First-principles data

Cu₇Ga in Fm3̄m
functional: r2SCAN meta-GGA
magnetization M: 0.00 μB per atom